We ran LDA on r2SCAN+rVV10 geometries on an unsupported (0001) slab of corundum-type α-Al2O3 (space group R-3c) containing 7 cation layers (1 La on Al sites per 78 Å² surface cell, in the second cation layer, 2×2 supercell, bare, hkl referred to 4.8 × 4.8 × 13.0 Å) (remark: not checked against measurements) and found that its solution energy (taking up hexagonal La2O3 and giving off corundum) is 3.071 eV per La and its change on doping in the vacuum-level step (face near the dopants minus far face) is -0.99 eV.
We ran PBEsol on r2SCAN+rVV10 geometries on a polar o-phase (Pca21) HfO2 (111) film with 6 layers of metal ions and vacuum on both sides (polar axis c, with 1 × (OH⁻ added on the positive face and H⁺ added on the negative face), doped with 1 La for Hf and 1 interstitial H per 45 Å² cell, dopants in the middle layers) (remark: not checked against measurements) and found that its solution energy (taking up hexagonal La2O3 and H2O and giving off monoclinic HfO2) is 0.469 eV per La.
We ran PBEsol on r2SCAN+rVV10 geometries on a vacuum-separated ZrO2 (001) slab containing 6 cation planes and constructed from the antipolar orthorhombic structure (space group Pbca) (10.1 × 5.3 × 5.1 Å cell setting, adsorbate-free, 2 Zr-site La dopant(s) and 1 vacant O site(s) per 53 Å² cell, dopants at mid-thickness) (remark: not checked against measurements; the doped film is only metastable) and found that its solution energy (taking up hexagonal La2O3 and giving off monoclinic ZrO2) is 0.259 eV per La and its magnitude of the change on doping in the vacuum-level step is 0.44 eV.